- AlInB2N4 [No. 25], neutral vacant Al site, 32-atom supercell, referenced to the pure elements: r2SCAN+D3(BJ) (remark: doubtful: it includes the strain energy of another functional's geometry) formation energy 5.8 eV
- BaSr2Ag6 [P6/mmm], neutral Ba-on-Sr antisite, 27-atom cell, from the pure elements: r2SCAN+D4 (remark: doubtful: it includes the strain energy of another functional's geometry) formation energy -0.1 eV
- GeSiO4 [No. 14], neutral vacant Ge site, 36-atom supercell, referenced to the pure elements: PBEsol formation energy 11.2 eV
- WMoSeTe3, neutral Mo-on-W antisite in a sheet, 36-atom cell, from the pure elements: HSE06 (remark: doubtful: it includes the strain energy of another functional's geometry) formation energy -0.6 eV
- Pd3Sc2Mg [No. 123], neutral vacant Pd site (next to 4 Mg, 6 Pd and 4 Sc), 24-atom supercell, referenced to the pure elements: optB86b-vdW (remark: doubtful: it includes the strain energy of another functional's geometry) formation energy 2.0 eV
- W2TaHfSi2 [No. 42], neutral vacant Hf site, 36-atom supercell, referenced to the pure elements: HSE06 (remark: doubtful: it includes the strain energy of another functional's geometry) formation energy 2.5 eV
- BiPt12Mg3 [No. 123], neutral vacant Mg site (site 2 of 2), 32-atom supercell, referenced to the pure elements: mBEEF (remark: doubtful: it includes the strain energy of another functional's geometry) formation energy 3.7 eV
- AlRuSr2O6 [No. 225], neutral vacant Sr site, 40-atom supercell, referenced to the pure elements: HSE06 (remark: not the ground state; doubtful: it includes the strain energy of another functional's geometry) formation energy 9.8 eV
- Ni2MgO4 [No. 12], neutral vacant Ni site (site 2 of 3), 28-atom supercell, referenced to the pure elements: PBEsol (remark: doubtful) formation energy 2.6 eV
- SnGeSi14 [No. 8], neutral Cu in an interstitial position, 48-atom supercell, referenced to the pure elements: PET-OMat-S (machine-learned potential) formation energy 1.2 eV
- CsK2CdF5 [Immm], neutral Cd vacancy, 36-atom cell, from the pure elements: HSE06 (remark: doubtful: it includes the strain energy of another functional's geometry) formation energy 9.3 eV
- GaPt12Y3 [No. 123], neutral H in an interstitial position, 32-atom supercell, referenced to the pure elements: PET-OMAD-S (machine-learned potential) formation energy -0.1 eV
- Au3NiAs8 [No. 148], neutral vacant As site (next to 1 As, 2 Au and 1 Ni), 24-atom supercell, referenced to the pure elements: SCAN+rVV10 (remark: doubtful: it includes the strain energy of another functional's geometry) formation energy 1.7 eV
- RhIr9Fe2 [No. 123], neutral vacant Rh site, 48-atom supercell, referenced to the pure elements: r2SCAN+rVV10 (remark: doubtful: it includes the strain energy of another functional's geometry) formation energy 2.0 eV
- Pt5Rh3 [No. 139], neutral vacant Pt site (next to 6 Pt and 6 Rh), 32-atom supercell, Rh-rich conditions: N12 (remark: doubtful: it includes the strain energy of another functional's geometry) formation energy 1.6 eV
- Sn7Ge9 [No. 1], neutral vacant Sn site (site 6 of 7), 32-atom supercell, Sn-rich conditions: r²SCAN formation energy 1.8 eV
- Ti5Nb5Si6 [Cm], neutral Si vacancy (site 1 of 4), 48-atom cell, from the pure elements: PBEsol formation energy 3.9 eV
- PtNaRbAs2 [No. 15], neutral Li in an interstitial position, 30-atom supercell, referenced to the pure elements: r2SCAN+D3(BJ) formation energy 0.7 eV
- AgPd14Hf [No. 123], neutral vacant Pd site (site 5 of 5), 32-atom supercell, referenced to the pure elements: HSE06 (remark: doubtful: it includes the strain energy of another functional's geometry) formation energy 1.4 eV
- Sn3Ge11Si2 [P3m1], neutral Sn vacancy (site 2 of 3), 48-atom cell, from the pure elements: PBEsol (remark: doubtful) formation energy 1.6 eV
- Nb3TaC4 [No. 221], neutral vacant Nb site, 32-atom supercell, referenced to the pure elements: optB88-vdW (remark: doubtful: it includes the strain energy of another functional's geometry) formation energy 4.1 eV
- PdPt5 [No. 123], neutral vacant Pt site (site 3 of 3), 24-atom supercell, Pt-rich conditions: r2SCAN+SOC (remark: doubtful: it includes the strain energy of another functional's geometry) formation energy 0.9 eV
- SnPb2SrTe4 [No. 123], neutral H in an interstitial position, 32-atom supercell, referenced to the pure elements: HSE06 (remark: doubtful: it includes the strain energy of another functional's geometry) formation energy 1.3 eV
- SnHfMg2O6 [No. 146], neutral Sn on the Hf site, 40-atom supercell, referenced to the pure elements: HSE06 (remark: doubtful) formation energy 5.7 eV
- Zn5MgS5Se [No. 8], neutral Mg on the Zn site (site 3 of 5), 36-atom supercell, referenced to the pure elements: HSE06 formation energy -1.1 eV
- Al3Ga2In3P8 [No. 6], neutral Ga on the Al site (site 3 of 3), 32-atom supercell, referenced to the pure elements: PBEsol formation energy 0.4 eV
- Ga3N2P [P3m1], neutral Ga vacancy (next to 1 N), 24-atom cell, from the pure elements: HSE06 (remark: doubtful: it includes the strain energy of another functional's geometry) formation energy 2.0 eV
- InYb [No. 221], neutral Xe in an interstitial position, 32-atom supercell, referenced to the pure elements: r2SCAN+D4 (remark: doubtful: it includes the strain energy of another functional's geometry) formation energy 6.6 eV
- Ga7As5Sb2 [No. 1], neutral O in an interstitial position, 28-atom supercell, referenced to the pure elements: PBEsol formation energy -1.1 eV
- CuLa3O6 [No. 36], neutral vacant O site (site 4 of 4), 40-atom supercell, referenced to the pure elements: r2SCAN+rVV10 (remark: doubtful: it includes the strain energy of another functional's geometry) formation energy 2.3 eV
- NbCrCN [No. 123], neutral Cr on the Nb site, 32-atom supercell, referenced to the pure elements: PET-OMat-S (machine-learned potential) formation energy 1.5 eV
- Al2Pt3Ca [No. 191], neutral vacant Pt site, 36-atom supercell, referenced to the pure elements: PET-MAD-S 1.6 (machine-learned potential) formation energy 2.5 eV